{"formula": "antipolar o-Hf0.5Zr0.5O2 (211) film (Pbca, freestanding, 5 cation layers thick)", "case": "indexed on a 10.0 × 5.2 × 5.1 Å cell, Hf and Zr in alternate planes, with 3 HF taken up on each face per 90 Å² cell", "xc": "LDA on r2SCAN+rVV10 geometries", "remark": "not checked against measurements", "surface energy (mean of both faces, relative to the crystal and free HF at 0 K) [J/m²]": 0.27, "energy relative to the bulk monoclinic (P21/c) phase and free HF at 0 K [meV per cation]": 103.2, "energy of the crystal that it was cut from relative to the bulk monoclinic (P21/c) phase [meV per cation]": 26.8, "energy change from the bare film (per HF taken up, negative if favorable) [eV]": -2.287}
{"formula": "substrate-free film of 4 cation layers cut parallel to (110) from crystalline SnO2 of the α-PbO2 structure type (Pbcn)", "case": "indexed on a 4.7 × 5.7 × 5.2 Å cell, with 2 HF taken up on each face per 39 Å² cell", "xc": "LDA on r2SCAN+rVV10 geometries", "remark": "not checked against measurements", "surface energy (mean of both faces, relative to the crystal and free HF at 0 K) [J/m²]": -0.52, "energy relative to the bulk rutile (P42/mnm) phase and free HF at 0 K [meV per cation]": -119.5, "energy of the crystal that it was cut from relative to the bulk rutile (P42/mnm) phase [meV per cation]": 36.8, "energy change from the bare film (per HF taken up, negative if favorable) [eV]": -2.478}
{"formula": "free-standing (100) slab of nonpolar orthorhombic (Pbcn) ZrO2 with 6 cation layers", "case": "indexed on a 5.0 × 5.6 × 5.2 Å cell, with 1 HF taken up on each face per 29 Å² cell", "xc": "LDA on r2SCAN+rVV10 geometries", "remark": "not checked against measurements; the Pbcn crystal isn't quite a minimum", "surface energy (mean of both faces, relative to the crystal and free HF at 0 K) [J/m²]": 0.50, "energy relative to the bulk monoclinic (P21/c) phase and free HF at 0 K [meV per cation]": 348.6}
{"formula": "free-standing (111) slab of nonpolar orthorhombic (Pbcn) HfO2 with 5 cation layers", "case": "indexed on a 4.9 × 5.7 × 5.2 Å cell, at +1.5% biaxial strain, bare", "xc": "PBEsol on r2SCAN+rVV10 geometries", "remark": "not checked against measurements; it may have no barrier to the lower form; only metastable", "surface energy (mean of both faces, relative to the equally strained crystal) [J/m²]": 1.36, "energy relative to the bulk monoclinic (P21/c) phase without strain [meV per cation]": 570.5, "magnitude of the difference between its faces' vacuum levels [eV]": 0.00}